Calculated properties

compound & system & functional & remark & quadrupole coupling C_Q of ¹⁷O [MHz] & field-gradient asymmetry η \\
\hline
InGaZnO$_4$ (amorphous, quench rate = 3 K/ps) & O atom (bonded to 2 In and 1 Zn at 1.93 to 2.10 Å), quenched, defect-free, sample ID 3 & r2SCAN & such values missed their lab check; a learned potential made the glass & 4.28 & 0.87 \\